Simulation summary

At the DFT-PBEsol level, ScGeSe₂I (I4̄m2) (remark: doubtful) shows a reciprocal of the direction-averaged inverse hole effective mass of 0.688 m_e.
According to PBE+D3, MgGeSn2N4 (C2) (+3% shear strain between [001] and [010]) has a reciprocal of the direction-averaged inverse hole effective mass of 0.809 m_e, a strain-induced change in total energy of 1.499 meV per atom and a τ of 1.053 GPa.
According to DFT-PBEsol, SnTi₂PbO₆ (P4/mmm) has a reciprocal of the direction-averaged inverse hole effective mass of 0.388 m_e.
According to PBE+D3(BJ), MoWS₄ (R3m) ((0001)-plane biaxial strain: +3%) has a reciprocal of the direction-averaged inverse hole effective mass of 0.549 m_e, a strain-induced change in total energy of 25.92 meV per atom and an average of the two in-plane principal stresses (tension taken as positive) of 7.883 GPa.
According to DFT-PBEsol, ZrHfSr₂O₆ (P4/mbm) (remark: doubtful) has a reciprocal of the direction-averaged inverse hole effective mass of 2.463 m_e.
According to DFT-r2SCAN, K₂ClBr (C2/m) has a reciprocal of the direction-averaged inverse hole effective mass of 1.751 m_e.
At the revPBE level, WMoSe2Te2 (P-6m2) shows a reciprocal of the direction-averaged inverse hole effective mass of 1.017 m_e.
According to DFT-PBEsol, TlCu2TaS4 (Ama2) (-2.4% biaxial strain in the (001) plane) has a reciprocal of the direction-averaged inverse hole effective mass of 0.971 m_e, a strain-induced change in total energy of 4.509 meV per atom and an average of the two in-plane principal stresses (tension taken as positive) of -1.329 GPa.
According to DFT-PBE, TaAlO₄ (Cmc2₁) (under 5 GPa) (remark: doubtful) has a reciprocal of the direction-averaged inverse hole effective mass of 1.168 m_e.
At the PBEsol+D3(BJ)-ATM level, GaInS₂ (P6̄m2) shows a reciprocal of the direction-averaged inverse hole effective mass of 0.315 m_e.
At the DFT-PBE level, HfSi₂O₆ (C2) shows a reciprocal of the direction-averaged inverse hole effective mass of 3.974 m_e.
At the PW91 level, a sheet of Sn3GeS8 (+3% uniaxial strain along a shortest lattice vector) shows a reciprocal of the direction-averaged inverse hole effective mass of 0.579 m_e.
At the DFT-PBEsol level, CaMg₂PBi (P3m1) shows a reciprocal of the direction-averaged inverse hole effective mass of 0.203 m_e.
According to DFT-PBEsol, Sc2In2Al3N7 (R3m) (-1% biaxial strain in the (0001) plane) has a reciprocal of the direction-averaged inverse hole effective mass of 0.629 m_e, a strain-induced change in total energy of 3.570 meV per atom and an average of the two in-plane principal stresses (tension taken as positive) of -5.379 GPa.
At the DFT-PBEsol level, TaLi₃O₄ (Pmn2₁) (remark: doubtful) shows a reciprocal of the direction-averaged inverse hole effective mass of 3.569 m_e.
According to DFT-r2SCAN, KZnLuH6 (P3m1) (remark: doubtful: it relaxed to a cell whose proportions differ from the given one's by over 8%) has a reciprocal of the direction-averaged inverse hole effective mass of 0.757 m_e.